At the one-shot HSE06 on r2SCAN+rVV10 orbitals and geometries level, a free-standing (001) film of 6 cation layers cut from monoclinic (P21/c) HfO2 (2×1 cell, bare, doped with 2 Sc for Hf and 1 O vacancy per 53 Å² cell, dopants in the outermost cation layer) (remark: the same calculation in r2SCAN+rVV10 missed its lab check) shows an energy of segregation from the centre of the film (negative if favourable) of -0.861 eV per Sc.
At the LDA on r2SCAN+rVV10 geometries level, a free-standing ZrO₂ slab (parent phase: polar orthorhombic Pca21, orientation: (100), cation layers: 6) (polarization axis c, 1×2 in-plane supercell, no surface passivation, 2 Zr replaced by Sc plus 1 O vacancy per 51 Å², substitution in the cation layer nearest the surface) (remark: the same calculation in r2SCAN+rVV10 missed its lab check; the doped film is only metastable; includes a rearrangement of a face with the dopants in the middle) shows an energy of segregation from the centre of the film (negative if favourable) of -0.654 eV per Sc.
According to PBEsol on r2SCAN+rVV10 geometries, an isolated slab of 6 cation layers cleaved from bulk rutile GeO₂ (P42/mnm) along the (110) plane (p(2×1), clean surfaces, 2 substitutional Sc at Ge sites with 1 O vacancy per 36 Å² cell, dopants in the surface cation layer) (remark: the same calculation in r2SCAN+rVV10 missed its lab check) has an energy of segregation from the centre of the film (negative if favourable) of -1.232 eV per Sc.